DFT results

compound, system, method, remark, ΔEB(Ru 3d5/2) relative to the substrate line [eV]
bare RuAl(110), "surface Ru atom (bonded to 6 Al and 4 Ru, and to Cl of the adsorbate; 0.1 Å above the adsorbate-free surface's top heavy atom; one of 2 alike) beside intact adsorbed BCl3, coverage 1.00 per nm²", PBEsol ΔSCF on r²SCAN+rVV10 geometries, "its lab check passed, but had no case like this; at best metastable, as a reacted form is lower", 0.03